DFT results

Ca4Al6O12(SO4) in I-4, no. 82 by HSE06 => calculated lowest direct bandgap 6.23 eV, calculated energy gap including spin-orbit interaction 6.23 eV
wurtzite CdSe in P63mc by HSE06 => calculated lowest direct bandgap 1.58 eV, calculated energy gap including spin-orbit interaction 1.45 eV, calculated smallest direct gap including spin–orbit coupling (SOC) 1.45 eV [expt.: band gap 1.7 eV (bulk), band gap 1.75 eV (wurtzite, 298 K)]
Tl3MnSc3S8 in R-3m, no. 166 by HSE06 => calculated lowest direct bandgap 0.49 eV
CsCrF6 in R-3m, no. 166 by HSE06 => calculated lowest direct bandgap 2.87 eV